Computed values

Task: estimate the PET-MAD-S 1.6 (machine-learned potential) result for Ru2Ni (P4/nmm) (+1% isotropic strain within the (100) plane).
Answer: E_strain 3.465 meV atom⁻¹ and avg. in-plane stress (+ = tension) 4.453 GPa

Q: What does DFT (PBE) give for RuCo3Si4 (R3)?
A: The density of states within about 0.2 eV of the Fermi energy is 0.561 states/eV per atom, the DOS spin polarization near EF is -49.06 % and the largest local spin magnetic moment μ_spin is 0.292 μB.

Q: What does mBJ give for LaYO3 (P3m1) (+3% isotropic strain within the (10-10) plane) (remark: doubtful)?
A: The hole conductivity effective mass (directional harmonic mean) is 1.583 m₀.

Q: What does rev-vdW-DF2 give for GaInB2N4 (P3m1)?
A: The density of states within about 0.2 eV of the Fermi energy is 0.566 states/eV per atom.